With r²SCAN + T-matrix and Boltzmann transport, we obtain for B at an interstitial site in 3C-SiC in F-43m (BTE-RTA, T = 300 K, q = +3, n_def = 1e20 cm⁻³, carrier-phonon scattering not included) (remark: this method missed its lab check on dopants that give free carriers; the defect's scattering is probably a little low; may not be converged in the phonon mesh) a phonon frequency (below which 50% of the heat is carried) of 3.8 THz and a phonon mean free path (below which 50% of the heat is carried) of 1100 nm. Calculations on an O atom (neighbours Zn at 1.90 Å (which has 3 O), Ga at 1.94 Å (4 O), Zn at 1.98 Å (4 O), In at 2.48 Å (6 O)) in amorphous InGaZnO4 of low density (4.75 g/cm³) (defect-free, quenched sample 2) with r²SCAN ΔSCF (remark: not checked against measurements; a learned potential made the glass) yield a core-level O 1s binding-energy shift (relative to its element's mean in the defect-free film) of 0.48 eV. Calculations on Sn at the Σ19 (116)[1-10] symmetric tilt grain boundary in bcc Mo (one solute atom per 0.61 nm²) with r2SCAN meta-GGA (remark: only its sign was checked against measurements) yield a Rice-Wang change in the work of separation per solute atom (negative if embrittling) (solute left where the cleavage finds it) of -1.17 eV and a change in the work of separation per area (solute left where the cleavage finds it) of -0.31 J/m². Calculations on the gas-phase dissociative ionization e⁻ + TiCl2(NEtMe) → TiCl(NEtMe) + Cl⁺ + 2 e⁻ with ωB97M-V//ωB97X-D3(BJ) (remark: not checked against measurements) yield a thermochemical threshold energy at 0 K of 17.79 eV.